Simulation summary

r²SCAN+D3(BJ) gives a 2D sheet of Cu2TeCl6 (space group R-3, rhombohedral) (1 monolayer) an ionization energy of 6.04 eV.

DFT (PBEsol) gives KNaPdS2 (space group Cmc2_1, orthorhombic) a θD from elastic constants of 275.9 K.